Computed values

compound; symmetry; case; functional; volume [Å³/atom]
tetragonal HgZn4Te5; I-4m2, no. 119; at 4 GPa; r2SCAN; 27.8